[HSE06 on r2SCAN geometries] low-density a-InGaZnO4 model with ρ = 4.75 g·cm⁻³, O atom (bonded to 2 In and 2 Zn; 3.17 Å from the defect) at an O vacancy holding one H (charge +1; as H on metal; the missing O was bonded to 1 In, 1 Ga and 1 Zn; nearest metals In at 2.0 Å, Zn at 2.0 Å, Ga at 3.4 Å, In at 3.6 Å and Zn at 4.1 Å) (remark: such values missed their lab check; a learned potential made the glass): ¹⁷O quadrupolar coupling constant C_Q = 1.56 MHz
[r²SCAN] amorphous In-Ga-Zn oxide (In:Ga:Zn = 2:3:1), O atom (bonded to 2 In and 1 Zn at 1.85 to 2.14 Å), defect-free, quenched sample 1 (remark: such values missed their lab check; a learned potential made the glass): ¹⁷O quadrupolar coupling constant C_Q = 3.13 MHz, η (EFG) = 0.33